First-principles data

* chromium iron ruthenium nitride (Cr$_{2}$FeRuN) in P4/mmm, at 4.5 GPa: r2SCAN meta-GGA cell volume per atom 10.4 Å³ per atom
* LiSbZr$_{2}$O$_{6}$ in P4/mmm: AM05 effective mass of electrons 0.45 m_0